Computed values

[DFT (LDA)] K₂OsO₂Br₃Cl (No. 42) (remark: doubtful: the cell and its end members may not have kept one structure): energy of mixing from K2OsO2Cl4 and K2OsO2Br4 in the I4/mmm structure = 2.834 meV/atom
[MACE-MPA-0+D3(BJ) (machine-learned potential)] K2OsO2BrCl3 (Fmm2) (remark: doubtful: the cell and its end members may not have kept one structure): energy of mixing from K2OsO2Cl4 and K2OsO2Br4 in the I4/mmm structure = 0.010 meV/atom